First-principles data

Tl<sub>3</sub>InSe<sub>3</sub> (P-1, triclinic) | r2SCAN+rVV10 | magnetic moment 0.00 μ_B/atom
Cs<sub>4</sub>Te<sub>3</sub>S<sub>3</sub> (P1, triclinic) | r2SCAN | magnetic moment 0.00 μ_B/atom
Zn<sub>2</sub>SbAs (P2<sub>1</sub>2<sub>1</sub>2<sub>1</sub>, orthorhombic) | r2SCAN+rVV10 | magnetic moment 0.00 μ_B/atom
SrLaTiO<sub>4</sub> (I4mm, tetragonal) | SCAN | magnetic moment 0.00 μ_B/atom
Ge<sub>3</sub>Si (P-4m2, tetragonal) | HSE06 | magnetic moment 0.00 μ_B/atom
In<sub>3</sub>SnO<sub>6</sub> (Ia-3, cubic) | r2SCAN | magnetic moment 0.00 μ_B/atom
LuS<sub>2</sub> (Pnma, orthorhombic) | vdW-DF3-opt2 | magnetic moment 0.00 μ_B/atom
AgAuAs2Te2 (C2) | r2SCAN+rVV10 | magnetic moment 0.00 μ_B/atom